Simulation summary

When C14 Cr₂Ti in P6₃/mmc, No. 194 (-2% (0001) biaxial strain) is calculated with MS1, the theoretical E_gap is 0.00 eV.
We ran r2SCAN-L on Cu₂Y₂Mg in P4/mbm, No. 127 and found that its theoretical E_gap is 0.00 eV.
When TiZrHf₂Si₄ in Pm, No. 6 is calculated with r2SCAN, the theoretical E_gap is 0.00 eV.
When VNi7 in I4/mmm is calculated with PBEsol, the theoretical E_gap is 0.00 eV.
We ran PBEsol+DMFT on yttrium ruthenate (Y₂Ru₂O₇) in Fd3̄m, No. 227 (uniaxial ε_[001] = -1.5%, ε_⊥ = 0) and found that its theoretical E_gap is 0.00 eV.
We ran HSE06 on AcLaBa₂O₄Cl₂ in Amm2, No. 38 and found that its theoretical E_gap is 4.50 eV.
We ran mTASK on Zn₄MgSTe₄ in I4̄m2, No. 119 (uniaxially strained by +3% along [110]) and found that its theoretical E_gap is 2.73 eV.
We ran r2SCAN on NiAgRu6 in P2/m and found that its theoretical E_gap is 0.00 eV.